Simulation summary

According to r2SCAN, CrPt5 (P4/mmm) (+1% biaxial strain in the (001) plane) (remark: doubtful: the run may have ended in a false, metastable or unconverged electronic or spin state) has a N(E) within ~0.2 eV of EF of 1.230 states/eV per atom and a maximum site-projected spin moment of 0.006 μ_B.
According to PBEsol, Ba2AgNiSb2 (P-6m2) has a N(E) within ~0.2 eV of EF of 0.627 states/eV per atom, a DOS spin polarization near EF of -21.24 %, an isotropic shear modulus μ (Hill approximation) of 24.65 GPa, an isotropic Young's modulus in the Voigt–Reuss–Hill (VRH) scheme of 63.76 GPa, an elastic stiffness c11 of 96.09 GPa and an elastic stiffness c12 of 51.62 GPa.
At the LDA level, Sn2TiSe5S (Cm) shows a N(E) within ~0.2 eV of EF of 0.265 states/eV per atom.
According to v2-sregTM, orthorhombic Mn3B4 (Immm, orthorhombic) (at 16 GPa) has a N(E) within ~0.2 eV of EF of 0.473 states/eV per atom, a DOS spin polarization near EF of 15.48 % and a maximum site-projected spin moment of 2.001 μ_B. As measured, Mn3B4 (orthorhombic, Immm) at ambient pressure has an ordered moment of 2.92 μB (for Mn, 4.2 K, Mn I site).